Compound; Symmetry; System; Method; Remark; Result
ZrO2; P21/c; (010) surface, baddeleyite structure, axes a < b < c, β = 99°, 15.7 Å slab, relaxed in the 1×1 cell, cut between atomic planes 0.08 Å apart, with O outermost on both sides, for the Zr atom 1.05 Å below the outermost atom; r2SCAN; "may depend on the slab's thickness; the slab may have begun to change phase, so it may depend on the thickness"; "shorter of the 2 distinct Zr–O nearest-neighbour distances 1.983 Å; d_min(Zr–O), higher of 2 distinct values 1.993 Å"
hydroxylated monoclinic HfO2 (-111) facet with 2.3 terminal OH and 2.3 μ-OH groups per nm²; -; "O atom (in C8H18HfO2; bonded to C and Hf, and to Hf of the surface) of the adsorbed product of the step O-H* + O-Hf(OtBu)3* → (O)2Hf(OtBu)2* + tBuOH (earlier: Hf(OtBu)4 binds at O-H and loses OtBu as tBuOH), coverage = 0.76/nm2"; PBEsol ΔSCF on r2SCAN+rVV10 geometries; "its lab check passed, but had no case like this; the product may have lower forms"; "EB(O 1s) (adsorbate-free surface E_vac = 0, calibrated to one experimental line) 536.05 eV; O 1s binding energy shift relative to the substrate peak 0.70 eV"